Computed values

PBEsol run on Cd₈PS₅Te₂ (space group P4̄2m), far pair finished: interaction energy of the pair (negative for attraction) = 0.114 eV
GFN1-xTB (tight binding) run on Zr₂Pt₄S₆AsSe₅ (space group Cm), far pair (remark: doubtful: it includes the strain energy of another functional's geometry) finished: interaction energy of the pair (negative for attraction) = 0.215 eV
HSE06 run on Mg₃Zn₁₈S₉P₂Te₁₀ (space group Cm), far pair (remark: doubtful: it includes the strain energy of another functional's geometry) finished: interaction energy of the pair (negative for attraction) = -0.134 eV
MACE-MPA-0 (machine-learned potential) run on Mg₇Sc₇P₂Se₁₂ (space group R3), close pair finished: interaction energy of the pair (negative for attraction) = 0.125 eV
PET-MAD-S 1.6 (machine-learned potential) run on Ir-Au-Rh compound Ir₁₃AuRh₂ (space group C2), far pair finished: interaction energy of the pair (negative for attraction) = -0.010 eV
r2SCAN run on MgZn₃Sn₂SO₇ (space group P1), far pair (remark: doubtful: the reference from which the result counts may be unsound) finished: interaction energy of the pair (negative for attraction) = -0.422 eV
r2SCAN+SOC run on Zr5TaAsN5 (space group P1), far pair (remark: doubtful: it includes the strain energy of another functional's geometry) finished: interaction energy of the pair (negative for attraction) = -1.541 eV
PET-MAD-S 1.6 (machine-learned potential) run on Al₂₁Si₂P₁₀As₉ (space group P1), middle pair finished: interaction energy of the pair (negative for attraction) = 0.091 eV